Crystal	System	Method	Remark	Si-Cl bond length (min) [angstrom]	Si-Cl bond length (max) [angstrom]	Bonded Si–Si distance [angstrom]	Height above the topmost non-hydrogen atom of the adsorbate-free surface [angstrom]
Si0.5Ge0.5(100) with Si–OH and Ge–H on every dimer, alternating sides along the dimer row	Si atom (in Cl5Si2; bonded to 3 Cl and Si) of the adsorbed product of the step O-H* + Si2Cl6 → O-Si(SiCl3)Cl2* + HCl (SiCl3 = trichlorosilyl), adsorption density 0.82 nm⁻²	r²SCAN+rVV10	one random arrangement of the alloy; the product may have lower forms	2.03	2.05	2.32	2.7